Calculated properties

CuZnAs(110) surface [F-43m] (4.1 Å slab) was studied in r²SCAN+rVV10, where its surface energy equals 0.74 J/m².
Within SCAN, the (100) surface of HfTiB4 [I-4m2] (4.8 Å film) (remark: doubtful: it includes the strain energy of another functional's geometry) is found to have a surface energy of 3.88 J/m².
Within SevenNet-l3i5 (machine-learned potential), Li<sub>2</sub>BrI(110) surface [I-42d] (10.7 Å slab) is found to have a surface energy of 0.14 J/m².
Ca<sub>8</sub>Mg<sub>2</sub>In(010) surface [Imm2] (8.8 Å slab) was studied in GGA-PBEsol, where its surface energy equals 0.55 J/m².